Simulation summary

compound & system & functional & mean bond length d_Si–P from the defect Si to its 3 nearest P atoms (64-atom host supercell, 1×1×1 k-mesh) [Å] \\
\hline
GaP (gallium(III) phosphide) & pair made of a Te-on-P substitution and a Si-on-Ga substitution, C3v-symmetric defect, net charge 0 & HSE06 at r2SCAN's lattice & 2.298 \\